Calculations on rhombohedral Mg<sub>3</sub>IrO<sub>6</sub> (space group R-3, rhombohedral) (evaluated at temperature T = 300 K) with r²SCAN yield a phonon frequency below which 50% of the heat is carried for a grain size of 100 nm of 77 cm^-1 and a phonon frequency below which 90% of the heat is carried for a grain size of 100 nm of 247 cm^-1. With r²SCAN, we obtain for tetragonal HfZr<sub>2</sub>Pd<sub>4</sub>Sb<sub>4</sub> (space group I-42m, tetragonal) (evaluated at temperature T = 600 K) a phonon frequency below which 50% of the heat is carried for a grain size of 100 nm of 52 cm^-1 and a phonon frequency below which 90% of the heat is carried for a grain size of 100 nm of 120 cm^-1. With r2SCAN+rVV10, we obtain for monoclinic Ba<sub>3</sub>B<sub>2</sub>S<sub>6</sub> (space group C2/c, monoclinic) (evaluated at temperature T = 600 K) a phonon frequency below which 50% of the heat is carried for a grain size of 100 nm of 44 cm^-1 and a phonon frequency below which 90% of the heat is carried for a grain size of 100 nm of 97 cm^-1. Calculations on orthorhombic LaB<sub>2</sub>O<sub>4</sub>F (space group Pbca, orthorhombic) (evaluated at temperature T = 300 K) with r²SCAN yield a phonon frequency below which 50% of the heat is carried for a grain size of 100 nm of 402 cm^-1 and a phonon frequency below which 90% of the heat is carried for a grain size of 100 nm of 835 cm^-1.